First-principles data

According to sX-LDA, a 2D slab of SnAt2 (bilayer, parallel stacking, At over At) has a calculated bandgap of 1.87 eV.

According to PBEsol, K2Na2PoTe (P4/nmm, No. 129) (SL with (m, n) = (2, 2)) has a calculated bandgap of 1.44 eV.